{"compound": "HfFe4Ge6", "space_group": "I-42m, No. 121", "method": "LDA", "calculated band gap [eV]": 0.29}
{"compound": "USi3", "space_group": "Pm-3m, No. 221", "system": "Zr_U, sublattice concentration 1/8", "method": "TM", "density of states within about 0.4 eV of the Fermi level [states/eV per atom]": 0.729}